1. conversion of adsorbed RhCl(PF3)2 and adsorbed silicon into adsorbed Rh(PF3)2 and adsorbed SiCl on Rh(111): RPBE//rev-vdW-DF2 (remark: this method puts whole depositions too far uphill) ΔE of reaction with adsorbates at infinite separation -0.76 eV
2. amorphous InGaZnO4 of low density (4.75 g/cm³), Zn atom (bonded to 5 O; 3.70 Å from the defect) at an O vacancy (charge +2; the missing O was bonded to 1 In and 2 Ga; nearest metals In at 2.0 Å, Ga at 2.7 Å, Ga at 3.0 Å, Ga at 3.2 Å and Ga at 3.7 Å): LAK on r²SCAN geometries (remark: such values missed their lab check; a learned potential made the glass; includes a lasting rearrangement of the glass) ⁶⁷Zn quadrupole coupling constant (C_Q) 37.3 MHz
3. gaseous Ge(triaz)2, triaz: 1,3-diisopropyltriazenido: PBE0-D3(BJ) shortest Ge-N distance, centre to ligand 1.970 Å, longest center-to-ligand Ge-N distance 2.272 Å, IAO net atomic charge on the central germanium atom 0.46 e, QTAIM charge on the central Ge 1.19 e
4. Sn_5/ML-MoS2 (ML = monolayer), most stable 3D or vertical isomer: r²SCAN+rVV10 shortest Sn-Sn internuclear distance in the cluster 2.83 Å, minimum distance to surface S atoms 2.85 Å, overall charge state of the cluster from Bader charge analysis 0.32 e, Hirshfeld net spin population N↑ − N↓ of the cluster 0.0 μB, E_adh, frozen free-cluster reference (positive = bound) 0.97 eV
5. clean Si(001)-(2×1) surface, reaction BH3(g) → BH2* + H* (dissociative adsorption) at neighbouring atoms of two dimers in one row (bare Si and bare Si), slab model with a 2.36 nm² lateral cell: RPBE//r²SCAN+rVV10 (remark: r2SCAN+rVV10 missed its lab check on barriers; a higher saddle may lie on the way; the path was followed in a higher electronic state; the saddle covers only a later part of the step) Ea (relative to the adsorbed state) 0.72 eV, ETS − E(separated reactants) -0.92 eV, reverse reaction barrier 0.37 eV
6. a-SiOCN containing 11 at.% H (Si40O40N18C10H14 cell), one NO molecule, at one cell's bottleneck, in a ring of 7 Si, 2 N and 5 O atoms, centred 1.8 Å from the nearest atom of the undisturbed glass, closest contact N to O 2.40 Å, at the transition state: r²SCAN+rVV10 (remark: the glass is a bond-switching model; the search can miss sites where the gas takes an electron or reacts) harmonic wavenumber ν̃ of the highest-frequency guest mode in a rigid glass matrix 1950 1/cm, ω_harm of the guest (2nd highest mode, fixed host) 380 1/cm, harmonic wavenumber ν̃ of the 3rd highest guest mode in a rigid glass matrix 260 1/cm, ω_harm of the guest (4th highest mode, fixed host) 200 1/cm, ω_harm of the guest (5th highest mode, fixed host) 170 1/cm
7. Al(CH3CH(CH2)CH3)I2 adsorbed on Al-terminated θ-CuAl2(001): rev-vdW-DF2 ΔZPVE on adsorption 0 eV, net atoms-in-molecules (AIM) charge of the adsorbate -1.01 e, work function change upon adsorption at one adsorbate per 1.46 nm² 0.12 eV, highest harmonic wavenumber of the adsorbate 2998 1/cm
8. H3O⁺-promoted hydrolysis of the Si–N bond of the Si3N4 model cluster Si(OH)3-NH2 in water, explicit solvation by 3 further H2O, 1 mol dm⁻³ etchant, by an associative mechanism: ωB97M-V/SMD//B3LYP-D4 (remark: this method missed its lab check; the change with temperature is unreliable; ωB97M-V's Si-N barriers are far below those from measured etch rates) effective activation Gibbs energy at 80 °C (maximum rise above the lowest preceding minimum, reactants included) 29.7 kJ mol⁻¹, log10(k_Eyring/s⁻¹) per bond at 80 °C with 1 mol/L etchant 8.5, effective activation Gibbs energy at 160 °C (maximum rise above the lowest preceding minimum, reactants included) 45.2 kJ mol⁻¹, log10(k_Eyring/s⁻¹) per bond at 160 °C with 1 mol/L etchant 7.5